Calculated properties

At the r2SCAN level, KLaSn2O6 (space group P4/mmm) shows a lowest zone-center optical phonon frequency (negative if imaginary) of 58.47 cm⁻¹.
According to PBEsol, a sheet of WSTe (-0.5% biaxial strain in its plane) (remark: doubtful) has an ionization energy of 4.36 eV.